Simulation summary

We ran r2SCAN+rVV10 on a (31$\bar{2}$)-oriented surface of BiS$_{2}$ (No. 12) and found that its E$_{surf}$ is 0.45 J/m2.
When CaTh(AsO4)(PO4) (I-4m2) is calculated with r²SCAN, the cell volume per atom is 13.5 Å³ per atom.
We ran r²SCAN on Co$_{3}$VSi$_{6}$ (No. 116) and found that its D$_{calc}$ is 5.34 g/cm^3, its energy relative to the most stable decomposition products is 297 meV/atom, its E$_{coh}$ is 4.84 eV per atom and its density of states at the Fermi level is 0.27 per eV per atom.
When In$_{3}$Hf$_{4}$C$_{2}$ (No. 187) is calculated with r2SCAN, quasi-harmonic to first order, the r²SCAN linear thermal expansion coefficient α$_{c}$ at room temperature is 7.2 ppm/°C.